ordered In0.625Ga0.375N (Cm) / PET-OMAD-S (machine-learned potential) / E_form: -0.19 eV per atom
Al2FeSi (P6_3/mmc) / r²SCAN / E_form: -0.24 eV per atom
ZrSr6O8 (Fm-3m), at 8 GPa / r²SCAN+rVV10 / calculated Eg (direct): 4.356 eV
LaPtSb (I41md) / r²SCAN / volume: 25.9 Å3/atom
L12 Ir3Ti (Pm-3m) / optB88-vdW / DOS near EF (about ±0.2 eV): 0.687 states/eV per atom / average vF: 4.831 10⁵ m/s
ordered Mg0.5Cd0.5S (R3m), (0001)-plane biaxial strain: +1.5% / HSE06 / calculated bandgap: 2.94 eV
Cu2Ba2O3 (C2/m) / r²SCAN (remark: doubtful) / reciprocal of the direction-averaged inverse hole effective mass: 3.946 m_0
Ga4N3As (Pmm2) / MS0 / DOS near EF (about ±0.2 eV): 0.083 states/eV per atom
InAgNiAu (F222) / WC (remark: doubtful: it includes the strain energy of another functional's geometry) / formation energy referenced to the I-4m2 phases of AuAg2In and AuNi2In: 60.88 meV/atom
Mo2ReS3Se2Te (Cm) / r²SCAN+rVV10 / E_form: -0.61 eV per atom
hexagonal NiTe / HSE06 / calculated bandgap: 0.00 eV
PbSeS (Ima2) / PBEsol (remark: doubtful: the cell and its end members may not have kept one structure) / formation energy referenced to the I4/mcm phases of PbSe2 and PbS2: 13.93 meV/atom